| formula | symmetry | method | calculated E_g [eV] |
|---|---|---|---|
| A15 PtCr3 | #223 | optPBE-vdW | 0.00 |